Simulation summary

| Compound | Symmetry | System | Functional | Remark | Result | experimental value |
|---|---|---|---|---|---|---|
| rhombohedral CsY2Au7 | R-3m | - | r2SCAN meta-GGA | - | density 10.07 g/cm³; energy above competing phases 251 meV/atom; cohesive energy 3.72 eV/atom; states at Fermi level 0.46 per eV per atom | - |
| orthorhombic LaCdAsSe | Pmmn | (1 0 2) surface plane | r²SCAN+rVV10 | - | surface energy 0.70 J/m² | - |
| trigonal NiCuSb2 | P-3m1 | (20-21) surface plane, no spin | r2SCAN meta-GGA | - | surface energy 0.75 J/m² | - |
| triclinic MnGa2 | P-1 | (1 0 1) surface plane | r2SCAN meta-GGA | - | surface energy 1.05 J/m² | - |
| cubic Ru2HfAl | Fm-3m | - | r2SCAN meta-GGA | - | formation energy -0.79 eV per atom | - |
| BeSnAsP | I212121 | - | r²SCAN+rVV10 | - | volume 20.8 Å³ per atom | - |
| Zr4Ni5Sn4 | P-43m | (110) surface | r2SCAN meta-GGA | - | surface energy 1.83 J/m² | - |
| GeVO4 | Cmmm | - | r2SCAN meta-GGA | - | volume 9.5 Å³ per atom | - |
| L21 Pd2MnAl | - | - | r2SCAN meta-GGA | - | density 8.41 g/cm³; energy above competing phases 17 meV/atom; cohesive energy 4.47 eV/atom; states at Fermi level 0.41 per eV per atom | - |
| orthorhombic AgHgTeI | Pmma | - | HSE06+D3 | - | calculated band gap 1.90 eV | - |
| In3Al11O18 | R32 | - | r²SCAN+rVV10 | - | shear modulus 41 GPa; Young's modulus 112 GPa | - |
| orthorhombic CsAgZrS3 | Cmcm | - | r²SCAN+rVV10 | - | bulk modulus 43 GPa | - |
| orthorhombic Hf2ZrN4 | Cmcm | - | r2SCAN meta-GGA | - | volume 12.0 Å³ per atom | - |
| triclinic AgTiTaO5 | P-1 | (0 0 1) surface plane | r2SCAN meta-GGA | - | surface energy 0.64 J/m² | - |
| triclinic H3P7O9 | P1 | (0 0 1) surface plane, another cut | r2SCAN meta-GGA | perhaps lowered by a distortion | surface energy 0.01 J/m² | - |
| cubic BaSmPt4 | F-43m | - | r2SCAN meta-GGA | - | shear modulus 48 GPa; Young's modulus 129 GPa | - |
| triclinic MgNiSb2O7 | P-1 | - | r²SCAN+U | - | bulk modulus 153 GPa | - |
| tetragonal CaCdSe2 | I4_1/amd | - | r²SCAN+rVV10 | - | net magnetic moment 0.00 μB per atom | - |
| rhombohedral Zr6HgAl6C9Sb2 | R-3m | - | r²SCAN+rVV10 | - | density 5.94 g/cm³; energy above competing phases 34 meV/atom; cohesive energy 6.20 eV/atom; states at Fermi level 0.13 per eV per atom | - |
| orthorhombic NdNiO3 | - | - | r2SCAN meta-GGA | 4f moments left out | largest atomic moment 0.98 μB; magnetisation 0.21 T; size of the spin polarisation at Fermi level 100 %; lead of parallel spins over the best other order 18 meV per magnetic atom | ordered moment 0.8 μB (perovskite, for Nd, 0.2 K, small-moment Nd site) |
| Pb2Ho2O7 pyrochlore | - | - | r2SCAN meta-GGA | - | binding energy of a hydrogen-like donor 12.2 meV; orbital radius of a hydrogen-like donor 28.2 Å; static permittivity that screens a point charge 20.9 | - |
| tetragonal Ba2LaSc4In3O2 | I4/mmm | - | r2SCAN meta-GGA | - | surface energy of the lowest termination of the easiest face 0.25 J/m²; work function of the lowest termination of the easiest face 1.72 eV | - |
| cubic LaPt4Hg | F-43m | (2 1 1) surface plane | r2SCAN meta-GGA | - | surface energy 1.52 J/m² | - |
| monoclinic Li4Sc3Zr7Ir8Cu3Sn6Sb4 | Pm | (1 1 0) surface plane | r2SCAN meta-GGA | may be polar | surface energy 1.70 J/m² | - |